Computed values

## dehydrated surface of amorphous SiO2 bearing strained, exposed Si centers and 1.4 free OH groups per square nanometer, SiCl4 adsorbed, 1.45 nm² of surface per supercell
r2SCAN+rVV10 results
remark: one patch of a glass that a learned potential made; the slab has a lower form
difference in cell dipole moment, after minus before adsorption (positive if its positive end points outward): 0.10 e Å
shift in the adsorption energy due to zero-point vibrations: 0.02 eV
entropy change on adsorption (harmonic approximation, 250 °C, 1 bar): -151 J/(mol K)